Computed values

According to WC, BaCoS2O8 (space group C2/m) has a largest atomic spin magnetic moment of 2.567 Bohr magnetons. At the v2-sregTM level, dicobalt nitride (space group Pbcn) shows a DOS near E_F (about ±0.4 eV) of 0.965 states/eV per atom. At the DFT (PBEsol) level, the (11-20) surface plane of CaAgF3 (space group R3c) (11.9 Å film) shows an IP of 5.80 eV. According to hybrid DFT (HSE06), a neutral Ge-on-Sn antisite defect (Ge_Sn) in SnGe6Si (space group Amm2) (32-atom cell) has a theoretical largest E_g near the Fermi energy of 0.348 eV and a theoretical E_gap (HOMO-LUMO) of 0.348 eV. According to hybrid DFT (HSE06), a neutral interstitial He atom (He_i) in Cs2MgPb (space group Cmcm) (32-atom cell) has a largest displacement magnitude among host-lattice atoms of 0.063 angstrom. According to DFT (r2SCAN), the (010) surface of Ca2AlNbO6 (space group P21/c) (10.8 Å film) has an EA of 2.94 eV. According to DFT (r2SCAN), Mn2Fe5Co (space group P3m1) (remark: without LO-TO splitting) has a top zone-centre optical mode of 321 1/cm. According to DFT (LDA), a Zr atom occupying a Hf lattice site (Zr_Hf) (site 2 of 3) in Hf3TaAl2C2 (space group P3m1) (1 in 12) has a DOS near E_F (about ±0.4 eV) of 0.345 states/eV per atom. At the DFT (r2SCAN) level, a neutral Ta vacancy (site 2 of 2) in HfTa2Nb3C6 (space group P3m1) (48-atom cell, from the pure elements) (remark: doubtful) shows a formation enthalpy of 4.52 eV. At the DFT (r2SCAN) level, a neutral Sc-site vacancy (V_Sc) (site 2 of 3) in YSc3Al4N8 (space group Cm) (64-atom cell) shows an average outward relaxation of the first-neighbor shell around the defect of 0.137 angstrom and a largest displacement magnitude among host-lattice atoms of 0.249 angstrom. According to DFT (r2SCAN), MgAg5Bi2Se8 (space group P1) (close pair) (remark: doubtful: the reference from which the result counts may be unsound) has a pair interaction energy (negative = attractive) of -0.078 eV. According to DFT (r2SCAN), the (010) surface plane of Fr4RbBr5 (space group Immm) (7.3 Å film) has an EA of 1.15 eV.